When the etch step (*Ge)(*GeH)2GeH + HF(g) + H2O(g) → (*GeH)2GeHF + *GeH + H2O(g) (HF breaking the Ge-Ge back bond, with H2O as the proton's relay) on Ge(110):H (1 H per top Ge) (1.36 nm² slab model) is calculated with r2SCAN+rVV10, the length of the new Ge-F bond in the product is 1.77 Å and the length of the new Ge-H bond in the product is 1.54 Å.